DFT results

ordered Ge0.75Si0.25 (space group P3m1, trigonal) ((0001)-plane biaxial strain: +2.4%, cell clamped out of plane) was studied in GFN1-xTB (tight binding), where its lowest zone-center optical phonon frequency (negative if imaginary) equals 47.08 cm⁻¹.